Simulation summary

Crystal & Symmetry & Case & Functional & Remark & Result \\
\hline
Pt2Si3 & P63/mmc & Ge substituting for Pt, 1 in 12 & PBEsol & - & density of states within about 0.4 eV of the Fermi level 0.284 states/eV per atom \\
Ti3In & - & (001) film, about 10 Å thick ({10-10} on the underlying hexagonal axes), with Tl for the outermost In & PBEsol & - & density of states within about 0.2 eV of the Fermi level 1.121 states/eV per atom \\
KMnCl3 & I4/mcm & - & PBEsol+DMFT & - & largest lasting moment of a d shell in the paramagnet 4.862 μB; largest instantaneous moment of a d shell 4.876 μB \\
Ca$_2$PtPd & Fm$\bar{3}$m, cubic & (110)-oriented surface, 9.7 Å thick & optB88-vdW & - & work function 3.3 eV \\
LaAl$_3$Ge$_2$ & P6$_3$/mmc, hexagonal & - & r²SCAN & doubtful & density of states within about 0.4 eV of the Fermi level 0.416 states/eV per atom \\
PtNb2Te6 & C2/m & - & vdW-DF-C09 & - & formation energy -0.3 eV per atom \\
RuNiGaAl & Pmmm, orthorhombic & Sn substituting for Al, dopant: Sn, 12.5% & r²SCAN & - & lattice constant a 3.039 Å; lattice constant b 4.117 Å; lattice constant c 4.109 Å; mean distance from the doped site to its 8 nearest neighbours 2.602 Å; change in volume per atom 1.899 % \\
Hf3ZrCr2Mn6 & R3m & - & r²SCAN & doubtful & density of states within about 0.4 eV of the Fermi level 0.614 states/eV per atom; spin polarisation near the Fermi level 9.30 %; largest spin moment on one atom 2.097 μB \\
Co2Fe & I4/mcm & (101) surface, 6.8 Å film & TASK & - & magnetic moment 2.3 μB per atom \\
KCdCl$_3$ & Imma, orthorhombic & S substituting for Cl (4-fold site), 1-in-18 replacement & r²SCAN+D3(BJ)-ATM & doubtful: it includes the strain energy of another functional's geometry & substitution energy 2.8 eV \\
Te & Pm$\bar{3}$m, cubic & In substitutional, 1-in-64 replacement & SOGGA & doubtful & substitution energy -0.5 eV \\
chalcopyrite CuAlTe$_2$ & - & Pb substituting for Al, 1-in-8 replacement & r²SCAN & - & lattice constant a 6.082 Å; lattice constant c 12.14 Å; mean distance from the doped site to its 4 nearest neighbours 2.968 Å; change in volume per atom 2.531 % \\
TaIrNiZn & I$\bar{4}$m2, tetragonal & (100)-oriented surface, 7.8 Å thick & HSE06 & - & theoretical band gap 0.0 eV \\
ordered Zr$_5$Mo$_{0.5}$W$_{0.5}$ & P$\bar{1}$, triclinic & - & r²SCAN & - & volume 22 Å³ per atom \\
TiNbMo$_4$Ru$_2$ & R$\bar{3}$m, rhombohedral & - & PBEsol & - & bulk modulus 254 GPa \\
Co$_4$NiAl$_3$ & R3m, rhombohedral & - & PET-OMat-S (machine-learned potential) & - & formation energy -0.1 eV per atom \\
RhNiCu$_2$ & I$\bar{4}$m2, tetragonal & (100)-oriented surface, 5.5 Å thick & r²SCAN & - & theoretical band gap 0.0 eV \\
TiCu$_2$Al$_4$ & R3m, rhombohedral & (11$\bar{2}$0)-oriented surface, 4.2 Å thick & HSE06 & - & work function 4.1 eV \\
MnIr$_3$Al$_2$ & P$\bar{3}$m1, trigonal & (10$\bar{1}$0)-oriented surface, 7.3 Å thick & HSE06 & - & density of states within about 0.2 eV of the Fermi level 0.367 states/eV per atom; spin polarisation near the Fermi level 21.15 %; largest spin moment on one atom 4.011 μB \\
Ta$_4$IrRhNi$_{16}$ & P$\bar{1}$, triclinic & - & r²SCAN & - & mean distance from Ir to its 12 nearest neighbours 2.602 Å \\
WMn$_2$Ga & P4/mmm, tetragonal & - & r²SCAN & doubtful & shear modulus (Hill average) 63.61 GPa; Young's modulus (Hill average) 165.3 GPa; elastic constant C11 181.6 GPa; elastic constant C12 135.2 GPa; elastic constant C13 100.0 GPa; elastic constant C33 204.2 GPa \\
VPtSe₄ (vanadium platinum selenide) & - & W_V defect in a sheet, 1/6 substitution & r²SCAN & - & net spin moment of the cell 5.005 μB; largest spin moment on one atom 1.417 μB \\
HfTi2Ga2 & P4/mbm & - & AM05 & doubtful: it includes the strain energy of another functional's geometry & formation energy -0.5 eV per atom \\
ordered In$_{0.25}$Al$_{0.75}$P$_{0.5}$As$_{0.5}$ & Amm2, orthorhombic & neutral missing As atom (next to 2 Al and 2 In), vs. pure elements, 32 atoms/cell & r²SCAN & - & formation energy 2.9 eV \\
ordered LiBr$_{0.5}$I$_{0.5}$ & Cm, monoclinic & (010)-oriented surface, 10.8 Å thick & PBEsol & - & ionization energy 6.6 eV \\
HfTa$_2$Al$_2$ & P4/mbm, tetragonal & - & HSE06 & doubtful: it includes the strain energy of another functional's geometry & formation energy -0.3 eV per atom \\
ordered CuIn$_{0.5}$Al$_{0.5}$Te$_2$ & I$\bar{4}$, tetragonal & (100)-oriented surface, 9.1 Å thick & HSE06 & - & mean distance to the nearest neighbour 2.639 Å; distance between the film's outermost nuclei 9.022 Å; shortest distance between two atoms 2.537 Å \\
VTe3 & P21/m & - & rev-vdW-DF2 & - & magnetic moment 0.1 μB per atom \\
ScTiCo2 & Fm-3m & - & PBEsol & doubtful & density of states within about 0.4 eV of the Fermi level 0.867 states/eV per atom; spin polarisation near the Fermi level 5.44 %; largest spin moment on one atom 0.401 μB \\
GeSi$_4$C$_2$ & Cm, monoclinic & Sn substituting for Si (site 5 of 8), 1-in-24 replacement & PBEsol & - & substitution energy 1.4 eV \\
orthorhombic perovskite YGaO$_3$ & - & Cd substituting for Y, 1-in-8 replacement & r²SCAN & - & lattice constant a 5.542 Å; lattice constant b 7.540 Å; lattice constant c 5.283 Å; mean distance from the doped site to its 8 nearest neighbours 2.498 Å; change in volume per atom 0.151 % \\
Mg$_3$Y$_2$Cu & R$\bar{3}$m, rhombohedral & - & PBEsol & - & density of states within about 0.4 eV of the Fermi level 0.958 states/eV per atom \\